{"compound": "atomic N overlayer on RhAl(110) with mixed Al/Rh termination", "system": "5.3 N atoms/nm²", "method": "r2SCAN+rVV10 on rescaled rev-vdW-DF2 geometries", "remark": "the same calculation in rev-vdW-DF2 missed its lab check on pure metals; metastable, as a structure with two adatoms bonded lies lower", "⟨E_ads⟩ per N, reference NH3(g) − 3/2 H2(g), negative if exothermic [eV]": 1.22}
{"compound": "layer of N atoms adsorbed on the (110) surface of Al3Ta terminated by Al", "system": "4.3 N atoms/nm²", "method": "r2SCAN+rVV10 on rescaled rev-vdW-DF2 geometries", "remark": "the same calculation in rev-vdW-DF2 missed its lab check on pure metals", "⟨E_ads⟩ per N, reference NH3(g) − 3/2 H2(g), negative if exothermic [eV]": 0.19}